compound	system	functional	remark	molecular desorption activation energy from the local Arrhenius slope at 400 °C [eV]	log10(k_des/s⁻¹) for molecular desorption at 250 °C	log10(k_des/s⁻¹) for molecular desorption at 400 °C	log10(k_des/s⁻¹) for molecular desorption at 550 °C
amorphous SiO2 with 4.1 OH per nm²	MoCl5 adsorbed on a full inhibitor layer of HCOOH (bound by HCOOH + OH* → CHO2* + H2O; 4.1 per nm²), 1.45 nm² cell	transition-state theory on rev-vdW-DF2//r²SCAN+rVV10	not checked against measurements; one patch of a glass that a learned potential made; the slab has a lower form; with estimated vibrations	0.75	10.3	12.0	13.0